Computed values

1. tetragonal Sr3BaF4Cl4 in #107: PBE hole eff. mass (directional harmonic avg.) 2.100 m₀, shear modulus (VRH average) 20.64 GPa, modulus of elasticity (Hill average) 53.75 GPa, highest zone-center phonon frequency of the computed cell 310.0 cm⁻¹, energy relative to the composition-weighted average of SrFCl and BaFCl in their P4/nmm forms 9.088 meV atom⁻¹, Poisson's ratio from the Hill-averaged bulk and shear moduli 0.302